Computed values

According to rev-vdW-DF2, In in place of one Mo atom 2.4 Å below the Si-terminated hexagonal MoSi2(10-11) surface (remark: this method missed its lab check on pure metals; metastable, as a structure with a displaced host atom lies over 1 eV lower) has a substitution energy of In for Mo (In referenced to gas-phase InH$_3$ minus 3/2 H$_2$, Mo to solid Mo) of 1.86 eV and a segregation energy relative to the equivalent site 4.6 Å below the surface (negative if this site is favored) of -0.60 eV. According to rev-vdW-DF2, a substitutional Rh impurity at a lattice site 2.1 Å beneath the (0001) surface of Ru (remark: this method missed its lab check on pure metals) has a formation energy of substitutional Rh on the Ru site (referenced to the elemental solids) of 0.15 eV and a segregation energy relative to the equivalent site 4.2 Å below the surface (negative if this site is favored) of 0.20 eV.